Calculations on an In atom (bonded to 6 O at 2.10 to 2.27 Å) in amorphous-phase InGaZnO4 (undefected host, quenched structure no. 6) with r2SCAN with semicore states (remark: such values missed their lab check, which had only other elements; a learned potential made the glass) yield a quadrupole coupling C_Q of ¹¹⁵In of -164 MHz.